First-principles data

With PET-OMat-S (machine-learned potential), we obtain for orthorhombic Al5Cr3V (Imm2) (remark: doubtful: the cell and its end members may not have kept one structure) an alloy formation enthalpy from the I4/mmm parent compounds V4Al5 and Cr4Al5 of 4.555 meV atom⁻¹. Calculations on orthorhombic Al5Cr2V2 (Immm) with DFT-r2SCAN (remark: doubtful: the cell and its end members may not have kept one structure) yield an alloy formation enthalpy from the I4/mmm parent compounds V4Al5 and Cr4Al5 of -56.24 meV atom⁻¹.